Within GGA-PBEsol, ordered Ga0.5Al0.5N in No. 160 (+1% [1-100] uniaxial strain, lateral dimensions fixed) is found to have a strain energy Es of 1.170 meV/atom and a uniaxial stress σ (positive in tension) of 3.768 GPa. Within GGA-PBEsol, Ga in Cmce (-0.5% uniaxial strain along [100]) (remark: doubtful: the k-mesh, or the interpolation on it, may be too coarse) is found to have a strain energy Es of 0.104 meV/atom and a uniaxial stress σ (positive in tension) of -0.167 GPa. rock-salt sodium bromide ((111) in-plane biaxial strain of +3%) was studied in r²SCAN, where its strain energy Es equals 5.400 meV/atom and its average in-plane normal stress (+ tensile, − compressive) equals 1.053 GPa. Within PET-OMAD-S (machine-learned potential), C15 HfW2 in No. 227 (uniaxial strain ∥ [111]: +1%) is found to have a strain energy Es of 1.288 meV/atom and a uniaxial stress σ (positive in tension) of 2.292 GPa. Within SevenNet-l3i5+D3(BJ) (machine-learned potential), KYS2 in No. 166 (ε_biax = +1.5% in the (0001) plane, all other strains zero) is found to have a strain energy Es of 4.015 meV/atom and an average in-plane normal stress (+ tensile, − compressive) of 1.647 GPa. Within GFN1-xTB (tight binding), ε-dititanium nitride in No. 136 (ε_biax = +3.6% in the (001) plane, all other strains zero) is found to have a strain energy Es of 38.23 meV/atom and an average in-plane normal stress (+ tensile, − compressive) of 12.00 GPa. AlBP2 in No. 115 ((110) in-plane biaxial strain of -2.25%) was studied in GGA-PBE, where its strain energy Es equals 11.07 meV/atom and its average in-plane normal stress (+ tensile, − compressive) equals -5.007 GPa. AlBNP in R3m (+1.5% shear strain between [1-100] and [0001]) was studied in vdW-DF2, where its strain energy Es equals 0.770 meV/atom and its shear stress τ equals 1.330 GPa. α-GeTe in R3m (-1% biaxial strain in the (0001) plane) was studied in MACE-MPA-0 (machine-learned potential), where its strain energy Es equals 1.193 meV/atom and its average in-plane normal stress (+ tensile, − compressive) equals -0.662 GPa. Within EDIP (force field), 2H-carborundum (ε_biax = +3% in the (0001) plane, all other strains zero) is found to have a strain energy Es of 32.40 meV/atom and an average in-plane normal stress (+ tensile, − compressive) of 16.11 GPa. lithium fluoride (LiF) (+3% [001] uniaxial strain, lateral dimensions fixed) was studied in GGA-PBEsol, where its strain energy Es equals 1.809 meV/atom and its uniaxial stress σ (positive in tension) equals 3.302 GPa. wurtzite ZnO in P63mc (+0.8% biaxial strain in the (0001) plane) was studied in Tersoff (force field), where its strain energy Es equals 1.036 meV/atom and its average in-plane normal stress (+ tensile, − compressive) equals 1.761 GPa.